| compound | system | method | remark | result |
|---|---|---|---|---|
| H-covered Si(001)-2×1 with rebonded SB steps | reaction SiH4(g) + H* → SiH3* + H2(g) (exchange with a surface group; the molecule's Si atom gives one of its own H atoms to the leaving group, and takes the surface's) at a surface Si atom that is rebonded to a step, 4.73 nm² surface cell | transition-state theory on RPBE//r2SCAN+rVV10 | not checked against measurements | log10 of the rate of crossing the barrier in s⁻¹ (from the gas at 1 Torr, per free site, 400 °C) -13.0; log10 of the rate of crossing the barrier in s⁻¹ (from the gas at 1 Torr, per free site, 600 °C) -8.8; log10 of the rate of crossing the barrier in s⁻¹ (from the gas at 1 Torr, per free site, 800 °C) -6.1; log10 of the rate of crossing the barrier in s⁻¹ (from the gas at 1 Torr, per free site, 1000 °C) -4.2 |
| OH-covered a-SiO2 with 4.1 OH sites per nm² | reaction O-H* + WF6 → O-WF5* + HF (first ligand exchange), 1.45 nm² supercell | transition-state theory on r2SCAN+rVV10 | this method missed its lab check on barriers; one patch of a glass that a learned potential made; the products lie above the transition state | log10 of the rate of crossing the barrier in s⁻¹ (from the gas at 1 Torr, per free site, 100 °C) 0.9; log10 of the rate of crossing the barrier in s⁻¹ (from the gas at 1 Torr, per free site, 200 °C) 0.9; log10 of the rate of crossing the barrier in s⁻¹ (from the gas at 1 Torr, per free site, 300 °C) 1.0; log10 of the rate of crossing the barrier in s⁻¹ (from the gas at 1 Torr, per free site, 400 °C) 1.0; log10 of the rate constant of crossing the barrier in s⁻¹ (from the adsorbed state, 100 °C) 4.6; log10 of the rate constant of crossing the barrier in s⁻¹ (from the adsorbed state, 200 °C) 6.1 |
| TiN(111), with a full layer of O in the places of the next N, and H on one O in three | reaction O-H* + MoO2Cl2 → O-MoO2Cl* + HCl (first ligand exchange), 0.93 nm² surface cell | transition-state theory on rev-vdW-DF2//r2SCAN+rVV10 | r2SCAN+rVV10 missed its lab check on barriers; the path was followed in a higher electronic state | log10 of the rate of crossing the barrier in s⁻¹ (from the gas at 1 Torr, per free site, 200 °C) 2.9; log10 of the rate of crossing the barrier in s⁻¹ (from the gas at 1 Torr, per free site, 300 °C) 2.5; log10 of the rate of crossing the barrier in s⁻¹ (from the gas at 1 Torr, per free site, 400 °C) 2.3; log10 of the rate constant of crossing the barrier in s⁻¹ (from the adsorbed state, 100 °C) 3.3; log10 of the rate constant of crossing the barrier in s⁻¹ (from the adsorbed state, 200 °C) 5.3; log10 of the rate constant of crossing the barrier in s⁻¹ (from the adsorbed state, 300 °C) 6.6 |
| clean Ge(001)-2×1, strained by −1.5% in its plane | reaction AsH3(g) → AsH2* + H* (dissociative adsorption) at the two atoms of one dimer (bare Ge and bare Ge), 2.48 nm² cell | transition-state theory on rev-vdW-DF2//r2SCAN+rVV10 | r2SCAN+rVV10 missed its lab check on barriers | log10 of the rate of crossing the barrier in s⁻¹ (from the gas at 1 Torr, per free site, 300 °C) 0.9; log10 of the rate of crossing the barrier in s⁻¹ (from the gas at 1 Torr, per free site, 400 °C) 1.1; log10 of the rate of crossing the barrier in s⁻¹ (from the gas at 1 Torr, per free site, 500 °C) 1.3; log10 of the rate constant of crossing the barrier in s⁻¹ (from the adsorbed state, 300 °C) 6.4; log10 of the rate constant of crossing the barrier in s⁻¹ (from the adsorbed state, 400 °C) 7.3; log10 of the rate constant of crossing the barrier in s⁻¹ (from the adsorbed state, 500 °C) 8.0 |
| hydroxylated monoclinic HfO2(001), with 7.6 bridging OH per nm² | reaction O-H* + WF6 → O-WF5* + HF (first ligand exchange), 1.06 nm² cell | transition-state theory on rev-vdW-DF2//r2SCAN+rVV10 | r2SCAN+rVV10 missed its lab check on barriers; a barrierless path may exist; other bonds change too; the saddle may be that of another motion | log10 of the rate of crossing the barrier in s⁻¹ (from the gas at 1 Torr, per free site, 200 °C) 1.2; log10 of the rate of crossing the barrier in s⁻¹ (from the gas at 1 Torr, per free site, 300 °C) 0.8; log10 of the rate of crossing the barrier in s⁻¹ (from the gas at 1 Torr, per free site, 400 °C) 0.6; log10 of the rate constant of crossing the barrier in s⁻¹ (from an intermediate, 100 °C) 0.3; log10 of the rate constant of crossing the barrier in s⁻¹ (from an intermediate, 200 °C) 2.9; log10 of the rate constant of crossing the barrier in s⁻¹ (from an intermediate, 300 °C) 4.6 |
| unpassivated, adsorbate-free Si(001) surface, 2×1 | reaction AsH3(g) → AsH2* + H* (dissociative adsorption; AsH2 goes to the Si atom and H to the Ge atom) at neighbouring atoms of two dimers in one row (bare Si and bare Ge), 2.36 nm² surface cell | transition-state theory on rev-vdW-DF2//r2SCAN+rVV10 | r2SCAN+rVV10 missed its lab check on barriers; a state with two lone dangling bonds may have a lower, spin-polarized form | log10 of the rate of crossing the barrier in s⁻¹ (from the gas at 1 Torr, per free site, 600 °C) 4.4; log10 of the rate of crossing the barrier in s⁻¹ (from the gas at 1 Torr, per free site, 800 °C) 4.1; log10 of the rate of crossing the barrier in s⁻¹ (from the gas at 1 Torr, per free site, 1000 °C) 3.9; log10 of the rate constant of crossing the barrier in s⁻¹ (from the adsorbed state, 400 °C) 10.0; log10 of the rate constant of crossing the barrier in s⁻¹ (from the adsorbed state, 600 °C) 10.6; log10 of the rate constant of crossing the barrier in s⁻¹ (from the adsorbed state, 800 °C) 10.9 |
| β-Si3N4(0001) with 6.0 NH2 and 6.0 NH per nm² | etch step (*N)2(*NH)SnF + HF(g) → (*N)2SnF2···*NH2 (HF adding across the Sn-N back bond (to *NH); Sn in place of the reacting Si atom), 1.50 nm² cell | transition-state theory on r2SCAN+rVV10 | this method missed its lab check on barriers; the saddle may be that of another motion | log10 of the rate of crossing the barrier in s⁻¹ (from the gas at 1 Torr, per free site, 250 °C) 3.0; log10 of the rate of crossing the barrier in s⁻¹ (from the gas at 1 Torr, per free site, 600 °C) 2.7; log10 of the rate constant of crossing the barrier in s⁻¹ (from the adsorbed state, 25 °C) 0.6; log10 of the rate constant of crossing the barrier in s⁻¹ (from the adsorbed state, 250 °C) 5.6; log10 of the rate constant of crossing the barrier in s⁻¹ (from the adsorbed state, 600 °C) 8.2 |
| otherwise H-covered 4H-SiC(000-1) with bilayer steps | reaction H(g) + Cl* → HCl(g) (abstraction by a radical) at a surface Si atom at a step's edge, a neighbouring Si bears H, 2.62 nm² cell | transition-state theory on ωB97M-V//r2SCAN+rVV10 | r2SCAN+rVV10 missed its lab check on barriers | log10 of the rate of crossing the barrier in s⁻¹ (from the gas at 1 Torr, per free site, 1100 °C) 2.5; log10 of the rate of crossing the barrier in s⁻¹ (from the gas at 1 Torr, per free site, 1350 °C) 3.0; log10 of the rate of crossing the barrier in s⁻¹ (from the gas at 1 Torr, per free site, 1600 °C) 3.4 |